{"compound": "quartz (silicon dioxide)", "space_group": "P3_221, No. 154", "system": "Hf_Si-Li_i, charge 0, spin 1/2, about C2 symmetry, nucleus: O with 2 Si at 1.61 Å, 3.43 Å from the atom with the most spin, mean of 2 alike", "method": "DD-PBE0 on HSE06 geometries", "remark": "this charge is never the stable one", "¹⁷O hyperfine coupling (A_xx + A_yy + A_zz)/3 [MHz]": -19.3, "¹⁷O dipolar hyperfine coupling T (A∥ = a_iso + 2T) [MHz]": -1.17, "¹⁷O quadrupolar coupling constant C_Q [MHz]": -5.65, "atomic spin population (Voronoi partitioning) [electrons]": 0.032}
{"compound": "monoclinic hafnium dioxide", "system": "C_O-Nb_Hf, charge +2, spin 1/2, on the O site with 3 Hf at a mean 2.08 Å, about C1 symmetry, nucleus: O with 1 Nb at 2.13 Å and 3 Hf at 2.13 to 2.33 Å, 2.76 Å from the atom with the most spin", "method": "r2SCAN on HSE06 geometries", "remark": "in a test radical the isotropic part was over 25% off the all-electron value", "¹⁷O hyperfine coupling (A_xx + A_yy + A_zz)/3 [MHz]": -6.32, "¹⁷O dipolar hyperfine coupling T (A∥ = a_iso + 2T) [MHz]": -2.90}
{"compound": "ordered Hf0.5Zr0.5O2", "space_group": "Pc, No. 7", "system": "F_O-La_Zr, polar orthorhombic phase, Hf and Zr in alternate (001) planes, charge +1, spin 1/2, on the O site with 2 Hf and 1 Zr at a mean 2.11 Å, about C1 symmetry, nucleus: O with 1 O at 2.07 Å, 2 Hf at 2.20 to 2.33 Å and 2 Zr at 2.21 to 2.26 Å, 2.07 Å from the atom with the most spin", "method": "r2SCAN on HSE06 geometries", "remark": "a lower, rearranged state exists; in a test radical the isotropic part was over 25% off the all-electron value", "¹⁷O hyperfine coupling (A_xx + A_yy + A_zz)/3 [MHz]": -86.7, "¹⁷O dipolar hyperfine coupling T (A∥ = a_iso + 2T) [MHz]": -62.7}
{"compound": "α-aluminium oxide", "system": "Ca_Al-Cu_i, charge -1, spin 1/2, about C3 symmetry, nucleus: O with 3 Al at 1.79 to 1.88 Å and 1 Cu at 2.10 Å, 2.46 Å from the atom with the most spin, mean of 3 alike", "method": "DFT-HSE06", "remark": "this charge is never the stable one", "¹⁷O hyperfine coupling (A_xx + A_yy + A_zz)/3 [MHz]": -165, "¹⁷O dipolar hyperfine coupling T (A∥ = a_iso + 2T) [MHz]": -14.2, "atomic spin population (Voronoi partitioning) [electrons]": 0.101, "s-orbital spin population in the atom's PAW sphere [electrons]": 0.017, "integrated p spin density inside the atomic PAW sphere [electrons]": 0.065}
{"compound": "monoclinic ZrO2", "space_group": "P21/c", "system": "Tc on Zr's site, charge -3, spin 1, about C1 symmetry, nucleus: O with 2 Zr at 2.02 to 2.04 Å and 1 Tc at 2.03 Å, 2.03 Å from the atom with the most spin", "method": "r2SCAN on HSE06 geometries", "remark": "this charge is never the stable one; the ground state is unsure; in a test radical the isotropic part was over 25% off the all-electron value", "¹⁷O hyperfine coupling (A_xx + A_yy + A_zz)/3 [MHz]": -2.97, "¹⁷O dipolar hyperfine coupling T (A∥ = a_iso + 2T) [MHz]": -3.88}
{"compound": "rutile stannic oxide", "system": "Sb_Sn-Zn_Sn, charge +1, spin 1, about C1 symmetry, nucleus: O with 2 Sn at 2.14 to 2.16 Å and 1 Zn at 2.29 Å, with the most spin", "method": "DFT-HSE06", "¹⁷O hyperfine coupling (A_xx + A_yy + A_zz)/3 [MHz]": -25.2, "¹⁷O dipolar hyperfine coupling T (A∥ = a_iso + 2T) [MHz]": -67.1, "¹⁷O quadrupolar coupling constant C_Q [MHz]": -14.2, "η_Q": 0.36, "atomic spin population (Voronoi partitioning) [electrons]": 0.928, "s-orbital spin population in the atom's PAW sphere [electrons]": 0.013}
{"compound": "HfSiO4", "space_group": "I41/amd", "system": "N on O's site next to P on Si's site, charge +1, spin 1/2, about Cs symmetry, nucleus: O with 1 Si at 1.63 Å and 2 Hf at 2.11 to 2.31 Å, 2.8 Å from the atom with the most spin, mean of 2 alike", "method": "DD-PBE0 on HSE06 geometries", "¹⁷O hyperfine coupling (A_xx + A_yy + A_zz)/3 [MHz]": -7.33, "¹⁷O dipolar hyperfine coupling T (A∥ = a_iso + 2T) [MHz]": -4.03, "atomic spin population (Voronoi partitioning) [electrons]": 0.022}
{"compound": "magnesia", "system": "Ga_Mg-Na_Mg, charge -1, spin 1/2, about C2v symmetry, nucleus: O with 5 Mg at 2.05 to 2.12 Å and 1 Ga at 2.19 Å, 2.19 Å from the atom with the most spin, mean of 2 alike", "method": "DD-PBE0 on HSE06 geometries", "remark": "this charge is never the stable one", "¹⁷O hyperfine coupling (A_xx + A_yy + A_zz)/3 [MHz]": -125, "¹⁷O dipolar hyperfine coupling T (A∥ = a_iso + 2T) [MHz]": -11.1, "¹⁷O quadrupolar coupling constant C_Q [MHz]": -0.98, "atomic spin population (Voronoi partitioning) [electrons]": 0.076}
{"compound": "rutile (titania)", "system": "Hg_Ti, charge -1, spin 1/2, about Ci symmetry, nucleus: O with 2 Ti at 1.83 to 1.86 Å and 1 Hg at 2.31 Å, 2.31 Å from the atom with the most spin, mean of 2 alike", "method": "r2SCAN on HSE06 geometries", "remark": "this charge is never the stable one; in a test radical the isotropic part was over 25% off the all-electron value", "¹⁷O hyperfine coupling (A_xx + A_yy + A_zz)/3 [MHz]": -2.88, "¹⁷O dipolar hyperfine coupling T (A∥ = a_iso + 2T) [MHz]": -5.65}
{"compound": "rutile GeO2", "space_group": "P42/mnm", "system": "Co on Ge's site, charge -2, spin 3/2, about D2h symmetry, nucleus: O with 2 Ge at 1.81 Å and 1 Co at 2.01 Å, 2.01 Å from the atom with the most spin, mean of 2 alike", "method": "r2SCAN on HSE06 geometries", "remark": "in a test radical the isotropic part was over 25% off the all-electron value", "¹⁷O hyperfine coupling (A_xx + A_yy + A_zz)/3 [MHz]": -25.1, "¹⁷O dipolar hyperfine coupling T (A∥ = a_iso + 2T) [MHz]": -1.98}
{"compound": "wurtzite ZnO", "space_group": "P63mc", "system": "Mo on Zn's site, charge +3, spin 1/2, about Cs symmetry, nucleus: O with 1 Mo at 1.96 Å and 3 Zn at 2.09 to 2.13 Å, 1.96 Å from the atom with the most spin", "method": "DFT-HSE06", "¹⁷O hyperfine coupling (A_xx + A_yy + A_zz)/3 [MHz]": -2.11, "¹⁷O dipolar hyperfine coupling T (A∥ = a_iso + 2T) [MHz]": -10.2, "¹⁷O quadrupolar coupling constant C_Q [MHz]": 1.63, "η_Q": 0.39, "atomic spin population (Voronoi partitioning) [electrons]": 0.059, "integrated p spin density inside the atomic PAW sphere [electrons]": 0.032}
{"compound": "β-Ga2O3", "space_group": "C2/m", "system": "Li on Ga's site next to Zr on Ga's site, charge 0, spin 1/2, on the Ga site with 4 O at a mean 1.84 Å and the Ga site with 6 O at a mean 2.00 Å, about C1 symmetry, nucleus: O with 3 Ga at 1.85 to 2.00 Å, 2.49 Å from the atom with the most spin", "method": "DD-PBE0 on HSE06 geometries", "¹⁷O hyperfine coupling (A_xx + A_yy + A_zz)/3 [MHz]": -34.4, "¹⁷O dipolar hyperfine coupling T (A∥ = a_iso + 2T) [MHz]": -22.6, "¹⁷O quadrupolar coupling constant C_Q [MHz]": 3.48, "atomic spin population (Voronoi partitioning) [electrons]": 0.127}